{"formula": "cubic carbon (C)", "sg": "Fd-3m, #227", "case": "substitutional beryllium atom adjacent to a substitutional magnesium atom, Q = +1, S = 1/2, point group ~Cs", "xc": "DD-PBE0 on HSE06 geometries", "total beryllium spin population [electrons]": 0.00, "total carbon spin population [electrons]": 0.95, "total magnesium spin population [electrons]": 0.05}
{"formula": "wurtzite GaN", "sg": "P63mc", "case": "Be on Ga's site next to a vacancy of Ga, charge -2, spin 1, about C1 symmetry", "xc": "PBEsol on HSE06 geometries", "total beryllium spin population [electrons]": 0.00, "total gallium spin population [electrons]": 0.02, "total nitrogen spin population [electrons]": 1.99}